- Si, Pt substitutional next to a Na interstitial defect (Pt_Si–Na_i), charge 0, spin 1/2, about C1 symmetry, nucleus: Si with 1 Pt at 2.33 Å and 3 Si at 2.33 to 2.38 Å, 2.33 Å from the atom with the most spin: HSE06 (remark: the ground state is unsure; the isotropic part lacks core polarization) ²⁹Si A-tensor principal component of least magnitude -46.3 MHz, ²⁹Si A-tensor principal component of second-largest magnitude -48.2 MHz, ²⁹Si HF tensor principal value Aii (largest in magnitude) -98.1 MHz
- 4H-SiC [P63mc], Mo on Si's site, 4H polytype, charge -1, spin 3/2, on the quasi-cubic site of Si, about Cs symmetry, nucleus: Si with 4 C at 1.85 to 1.91 Å, 3.16 Å from the atom with the most spin, mean of 2 alike: HSE06 (remark: the isotropic part lacks core polarization) ²⁹Si A-tensor principal component of least magnitude -14.2 MHz, ²⁹Si A-tensor principal component of second-largest magnitude -14.8 MHz, ²⁹Si HF tensor principal value Aii (largest in magnitude) -16.8 MHz